Calculations on the reaction Ru(cymene)(chd)* → Ru(chd)* + cymene* on Ru(0001) precovered with 0.6 cymene per nm² (1.59 nm² cell, chd: 1,3-cyclohexadiene, cymene: p-cymene) with optB88-vdW//rev-vdW-DF2 (remark: the same calculation in rev-vdW-DF2 missed its lab check on clean surfaces' barriers; the barrier may be too high, as the path starts above the reactants' lowest state; any barrier to entering the layer is left out) yield an energy of the transition state relative to the gas-phase reactant of -0.58 eV. With RPBE//rev-vdW-DF2, we obtain for the reaction N2H4* → NH2NH* + H* on Mo(110) precovered with 10.7 O per nm² (1.12 nm² cell) (remark: the layer has a lower arrangement that the search missed; the barrier may be too high, as the path starts above the reactants' lowest state; any barrier to entering the layer is left out) an energy of the transition state relative to the gas-phase reactant of 0.24 eV. Calculations on CH3CH2CH3(a) → CH3CH2CH2(a) + H(a) on RhAl(110)-Al/Rh with RPBE//rev-vdW-DF2 yield an energy of the transition state relative to the gas-phase reactant of 1.26 eV. Calculations on decomposition of adsorbed Al(CH2CHCH2)I2 to adsorbed AlI2 and adsorbed CH2CHCH2 on Al/Co-terminated CoAl(110) with RPBE//rev-vdW-DF2 (remark: only an estimate, as no saddle converged) yield an energy of the transition state relative to the gas-phase reactant of -0.99 eV. Calculations on the reaction RuO4* → RuO3* + O* on Al-terminated RuAl(100) precovered with 16.7 O per nm² (1.07 nm² cell) with optB88-vdW//rev-vdW-DF2 (remark: the same calculation in rev-vdW-DF2 missed its lab check on clean surfaces' barriers; the layer has a lower arrangement that the search missed; the surface itself rearranges; the layer rearranges into a lower form than its reference; a reactant or product has no intact minimum) yield an energy of the transition state relative to the gas-phase reactant of -3.96 eV. Calculations on I atom transfer from adsorbed SiBr2I2 to the Si-terminated (112) surface of tetragonal MoSi2, leaving SiBr2I* with RPBE//rev-vdW-DF2 yield an energy of the transition state relative to the gas-phase reactant of -0.36 eV. Calculations on the dissociation of adsorbed O2 into 2 O adatoms on Rh(111) at an acetylacetonate coverage of 1.9 nm⁻² (1.57 nm² cell, acac: acetylacetonate) with RPBE//rev-vdW-DF2 (remark: any barrier to entering the layer is left out) yield an energy of the transition state relative to the gas-phase reactant of -0.81 eV. With RPBE//rev-vdW-DF2, we obtain for the dissociation of adsorbed SiCl3OH into adsorbed SiCl3 and adsorbed OH on the Ru/Si-terminated (110) surface of CsCl-type RuSi (remark: DFT didn't follow the whole path) an energy of the transition state relative to the gas-phase reactant of 1.43 eV. Calculations on N2(ads) → 2 N(ads) on mixed-terminated (Al/Ni) NiAl(110) with RPBE//rev-vdW-DF2 yield an energy of the transition state relative to the gas-phase reactant of 2.66 eV. With RPBE//rev-vdW-DF2, we obtain for the reaction Ti(CH3)2Cp2* → Ti(cyclo[CCHCHCHCH])(CH3)2(Cp)* + H* on Si-terminated C54-TiSi2(111) precovered with 17.6 Ti per nm² (1.82 nm² cell) (remark: the program warned about an electronic state; the barrier may be too low, as DFT didn't follow the whole path) an energy of the transition state relative to the gas-phase reactant of -0.63 eV. Calculations on the reaction Si2H6* → SiH3SiH2* + H* on Si-terminated ZrSi2(021) (axes c < a < b) with rev-vdW-DF2 (remark: this method missed its lab check) yield an energy of the transition state relative to the gas-phase reactant of -0.46 eV. Calculations on the reaction Al(acac)Cl2* → AlCl2* + acac* on Al-terminated θ-CuAl2(001) (acac: acetylacetonate) with optB88-vdW//rev-vdW-DF2 (remark: the same calculation in rev-vdW-DF2 missed its lab check; DFT didn't follow the whole path) yield an energy of the transition state relative to the gas-phase reactant of -1.16 eV. With r2SCAN+rVV10//rev-vdW-DF2, we obtain for the Co(CO)3(NO)* fragmentation step giving Co(CO)3* + NO* on an Co(0001) slab (remark: the same calculation in rev-vdW-DF2 missed its lab check; it probably has a faster way to split) an energy of the transition state relative to the gas-phase reactant of -2.66 eV. Calculations on the reaction AlH3(N(CH3)3)* → AlH2(N(CH3)3)* + H* on Al/Sc-terminated Al3Sc(111) precovered with 10.3 Sc per nm² (1.16 nm² cell) with rev-vdW-DF2 (remark: this method missed its lab check on clean surfaces' barriers; the saddle has no imaginary mode on a rigid slab) yield an energy of the transition state relative to the gas-phase reactant of -2.63 eV. With RPBE//rev-vdW-DF2, we obtain for the reaction Al(CH3CH(CH2)CH3)2(CH3O)* → Al(CH3CH(CH2)CH3)(CH3O)* + CH3CH(CH2)CH3* on Al-terminated Al3Ta(110) (remark: the path may not begin at the reactant's pose) an energy of the transition state relative to the gas-phase reactant of -0.58 eV. With RPBE//rev-vdW-DF2, we obtain for SiHBr3* → SiHBr2* + Br* on the Si-terminated TaSi2(10-12) surface (remark: a lower path, on which other bonds change too, may exist) an energy of the transition state relative to the gas-phase reactant of 0.70 eV. Calculations on the reaction SiCl3N(C(CH3)(NCH3))(CH3)* → Me-amd* + SiCl3* on Co/Si-terminated CoSi(100) (Me-amd: N,N'-dimethylacetamidinate) with RPBE//rev-vdW-DF2 (remark: DFT didn't follow the whole path) yield an energy of the transition state relative to the gas-phase reactant of 1.00 eV. Calculations on the reaction SiCl3OH* → SiCl3* + OH* on Si-terminated Mo3Si(110) with RPBE//rev-vdW-DF2 (remark: the barrier may be too low, as DFT didn't follow the whole path; DFT didn't follow the whole path) yield an energy of the transition state relative to the gas-phase reactant of 0.86 eV. With optB88-vdW//rev-vdW-DF2, we obtain for Me-amd* + SiCl3* formation from SiCl3N(C(CH3)(NCH3))(CH3)* on (111)-oriented, Si-terminated CoSi2 (Me-amd: N,N'-dimethylacetamidinate) (remark: the same calculation in rev-vdW-DF2 missed its lab check; only an estimate, as no saddle converged) an energy of the transition state relative to the gas-phase reactant of 0.07 eV. Calculations on *HCOOH → *COOH + *H over Cu(111) with RPBE//rev-vdW-DF2 yield an energy of the transition state relative to the gas-phase reactant of 1.47 eV. With r2SCAN+rVV10//rev-vdW-DF2, we obtain for acetylacetonate release AlH2(acac)* → AlH2* + acac* on iridium (111) (acac: acetylacetonate) (remark: the same calculation in rev-vdW-DF2 missed its lab check; the path may rise further; the barrier may be far too high, as the path may not begin at the reactant's lowest pose; only an estimate, as no saddle converged) an energy of the transition state relative to the gas-phase reactant of -0.49 eV. With RPBE//rev-vdW-DF2, we obtain for RhH(PF3)4* decomposition to RhH(PF3)3* + PF3* on an Si-terminated MnP-type RhSi(011) slab with axes labelled so that b < a < c an energy of the transition state relative to the gas-phase reactant of 1.38 eV. Calculations on the HfSi(210) surface reaction CH3CH2CH3* → CH3CH2CH2* + H* (Si-terminated slab, cell edges b < c < a) with RPBE//rev-vdW-DF2 yield an energy of the transition state relative to the gas-phase reactant of 1.43 eV. Calculations on Cl atom transfer from adsorbed SiCl3OH to the Si-terminated (112) surface of tetragonal WSi2, leaving SiCl2OH* with RPBE//rev-vdW-DF2 yield an energy of the transition state relative to the gas-phase reactant of 0.91 eV. Calculations on the reaction SiFI3(a) → SiI3(a) + F(a) on PtSi(011), Si termination, b < a < c axis convention with optB88-vdW//rev-vdW-DF2 (remark: the same calculation in rev-vdW-DF2 missed its lab check; the path may rise further; only an estimate, as no saddle converged; further bonds break past the saddle) yield an energy of the transition state relative to the gas-phase reactant of -0.59 eV.